DFT results

With SCAN, we obtain for MgLaPt (#129) an average DOS within approximately ±0.4 eV of the Fermi level of 0.644 states/eV per atom.

With r²SCAN+D3(BJ)-ATM, we obtain for a (001)-oriented surface of VSiO3 (#15) (d_slab = 7.4 Å) (remark: not the ground state; doubtful: it includes the strain energy of another functional's geometry) a γ_surf of 1.6 J/m^2.